Task: estimate the r2SCAN+rVV10 result for Rb<sub>2</sub>Mg<sub>2</sub>SeS<sub>2</sub> (No. 12).
Answer: hole mass along the b-axis 0.48 m₀, effective hole mass along a direction 11° from the a axis 19 m₀ and m* of holes at 11° from the normal to (001) 31 m₀

Q: What does r2SCAN+U give for NaFeO<sub>3</sub> (No. 148)?
A: The calculated energy band gap is 1.63 eV.